Calculated properties

We ran RPBE//r²SCAN+rVV10 on the ligand transfer F* + Ga(CH3)3 → CH3* + GaF(CH3)2, which hands CH3 to a top Hf atom (originally bonded to 5 F and 3 O) on fluorinated monoclinic HfO2(-111), with 18.3 F per nm² (1.31 nm² cell) (remark: r2SCAN+rVV10 missed its lab check on barriers; a lower path may exist; a more strongly bound state lies off this path; the starting site has a lower form; the surface is metastable, as it has a lower form) and found that its overall energy barrier, desorption included (largest energy rise from any state to any later state) is 1.15 eV.

We ran r²SCAN ΔSCF on r²SCAN+rVV10 geometries on a surface O atom (bonded to H and 2 Al, and to Al of the adsorbate; donating 2 H bonds to O; level with the adsorbate-free surface's top heavy atom) beside the adsorbed product of the step O-AlMe(OiPr)* + H2O2 → O-Al(OMe)(OiPr)* + H2O (earlier: AlMe2(OiPr) monomer binds at O-H and loses Me as CH4) on hydroxylated α-Al2O3(0001), with 15.3 bridging OH per nm² (coverage 0.73 per nm²) (remark: its lab check passed, but had no case like this; the product may have lower forms) and found that its O 1s core-level binding energy (CLBE, from the surface's pre-adsorption vacuum level, aligned to one measured peak) is 535.80 eV, its XPS chemical shift of O 1s from the substrate component is 1.56 eV, its O 1s initial-state shift vs. the substrate line is 0.93 eV and its O 1s XPS shift due to final-state effects, measured from the substrate's own peak is 0.63 eV.

When an O atom (bonded to 2 In and 2 Zn at 1.99 to 2.19 Å) in amorphous ternary oxide containing indium and zinc in a mole ratio of 1 to 2 (defect-free, quenched sample 3) is calculated with r2SCAN meta-GGA (remark: such values missed their lab check; a learned potential made the glass), the oxygen-17 quadrupolar coupling C_Q is -2.84 MHz and the asymmetry parameter η of the electric field gradient tensor is 0.82.

When the point defect O_{i} in orthorhombic antimony trisulfide is calculated with r²SCAN+rVV10, the Q_Bader(O), q = +4 is -1.25 e, the Q_Bader(O), q = 0 is -1.21 e and the Q_Bader(O), q = -2 is -1.29 e.

When an O vacancy near the interface of orthorhombic HfO2(100) on amorphous SiO2 (1.9 Å into the amorphous SiO2 from interface 1, total charge 0, reaction: Si-Si + H2O → Si-OH + H-Si) is calculated with RPBE (remark: one path at one site in one model; the bonds that change differ from those named; not checked against measurements), the Ea,fwd is 2.28 eV, the reverse activation energy is 1.36 eV and the EFS − EIS is 0.92 eV.

We ran LAK on r²SCAN geometries on an O atom (bonded to 4 In; 3.97 Å from the defect) at interstitial H (charge +1; as a hydroxyl; nearest metals Ga at 2.6 Å, In at 2.6 Å, In at 2.8 Å, In at 3.0 Å and In at 3.3 Å) in In-Ga-Zn oxide (amorphous, 4:1:1 metal atomic ratio) (remark: such values missed their lab check; a learned potential made the glass; the structure isn't a minimum in HSE06; includes a lasting rearrangement of the glass) and found that its oxygen-17 quadrupolar coupling C_Q is 2.06 MHz.

When the aqueous cleavage of the Ge-O bond of Ge(OH)-OGeOH (a cluster model of GeO) by HF with H3O⁺ (3 further explicit waters, etchant at 1 mol/L, its parts already together, associative path) is calculated with LC-ωPBE-D3(BJ)/SMD//B3LYP-D4 (remark: this method missed its lab check), the ΔG‡(25 °C, largest rise from reactants or any earlier minimum) is 26.2 kJ mol⁻¹ and the log₁₀(k_TST/s⁻¹) per bond (25 °C, [preassociated etchant] = 1 M) is 8.2.

We ran r2SCAN meta-GGA on a Ga atom (bonded to 5 O at 1.81 to 2.11 Å) in amorphous ternary oxide containing indium and gallium in a mole ratio of 1 to 1 (defect-free, quenched sample 7) (remark: such values missed their lab check; a learned potential made the glass) and found that its ⁷¹Ga QCC (C_Q) is -31.8 MHz and its asymmetry parameter η of the electric field gradient tensor is 0.60.

We ran r²SCAN-D4//ωB97X-D3(BJ) on the gas-phase dissociative ionization e⁻ + Sc(NH2)(NEtMe)2 → Sc(NH2)(NEtMe)⁺ (rearranged) + NEtMe + 2 e⁻ (remark: not checked against measurements) and found that its 0 K thermochemical threshold energy is 8.69 eV.

We ran r2SCAN meta-GGA on Al at the bcc W Σ9 (114)[1-10] symmetric tilt GB (one solute atom per 0.85 nm²) (remark: this method missed its lab check) and found that its minimum segregation energy over all sites, relative to a substitutional site in bulk W (negative if bound) is -0.74 eV.

When a single gas-phase pair of neutral La and Pb atoms (lowest electronic state found, head-on collision, by centre-of-mass energy) is calculated with scalar-relativistic Hartree-Fock (remark: not checked against measurements; lacks spin-orbit coupling, which matters here), the minimum approach distance at an energy of 1 eV is 2.480 Å, the minimum approach distance at an energy of 3 eV is 2.311 Å, the minimum approach distance at an energy of 10 eV is 2.001 Å, the minimum approach distance at an energy of 30 eV is 1.697 Å and the minimum approach distance at an energy of 100 eV is 1.350 Å.

When a complex of hydrogen with silicon-site titanium close to where Si4O5N2 meets (001)-oriented Si (3.1 Å into the Si from interface 1) is calculated with HSE06 hybrid DFT (remark: one site in one model; shallow levels aren't counted; the passivant doesn't stay bonded at the defect; includes a wider rearrangement of the stack), the most stable defect charge state with the Fermi energy at the top of the silicon valence band is 1 e and the charge state of lowest formation energy at the Si conduction band minimum is -1 e.

We ran RPBE at r²SCAN's lattice on the (Te_{P}–H_{i}) defect complex in zincblende gallium phosphide (F-43m) (charge 0, C3v symmetry) (remark: the cell may be too small) and found that its bond length r(H–Ga) at the defect centre (64-site cell, one-point Brillouin-zone sampling) is 1.641 Å.

We ran r²SCAN+rVV10 on the reaction Al-O + HF → Al-F + H-O of one molecule with one Al-O bond in a-LaAlO3 (at one 1.76 Å bond picked for a low product, with the attacked Al bonded to 4 O, and the leaving O to 2 Al and 1 La at angles of 95° and 121° to the bond, before the molecule comes) (remark: a learned potential made the glass) and found that its Bader charge on the attacked Al atom is 2.46 e and its partial charge (Bader) on the leaving O is -1.63 e.

We ran r2SCAN meta-GGA on a Zn atom (bonded to 4 O; 2.36 Å from the defect) (the lower in shift of 2 such) at an O vacancy holding two H (charge +2; as one H on metal and a hydroxyl; the missing O was bonded to 3 In; nearest metals In at 2.0 Å, In at 2.1 Å, In at 2.3 Å, Zn at 3.4 Å and In at 3.6 Å) in amorphous ternary oxide containing indium and zinc in a mole ratio of 5 to 1 (remark: not checked against measurements; a learned potential made the glass; without the cell's charged background, about 0.2 eV higher per unit of positive charge; with the core hole its sign may differ) and found that its initial-state Zn 1s core-level shift (CLS) from the mean Zn binding energy in the defect-free film is -0.02 eV and its ΔEB(Zn 1s, initial state) with respect to the same site in the defect-free cell is 0.24 eV.

We ran r2SCAN meta-GGA on an O atom (bonded to 1 In, 1 Ga and 2 Zn; 3.68 Å from the defect) at an O vacancy (charge 0; the missing O was bonded to 1 Ga and 2 Zn; nearest metals Ga at 1.5 Å, Zn at 1.7 Å, Zn at 2.2 Å, Zn at 3.1 Å and Zn at 3.2 Å) in amorphous In-Ga-Zn oxide (In:Ga:Zn = 1:1:4) (remark: such values missed their lab check; a learned potential made the glass) and found that its oxygen-17 quadrupolar coupling C_Q is 2.83 MHz and its asymmetry parameter η of the electric field gradient tensor is 0.31.